Simulation summary

formula & case & method & remark & Co 2p3/2 BE shift from the substrate signal [eV] & initial-state contribution to the substrate-referenced cobalt 2p3/2 binding-energy shift [eV] & ΔBE_final(Co 2p3/2) vs. substrate peak [eV] \\
\hline
Co(0001) (clean surface) & surface Co atom (bonded to 9 Co, and to Al of the adsorbate; 0.1 Å below the adsorbate-free surface's top heavy atom; one of 2 alike) beside the adsorbed product of the step AlCl3 → AlCl2* + Cl*, coverage 1.19 per nm² & r2SCAN ΔSCF on r2SCAN+rVV10 geometries & its lab check passed, but had no case like this; the product may have lower forms; about the mean of a spin-split line & -0.03 & -0.15 & 0.12 \\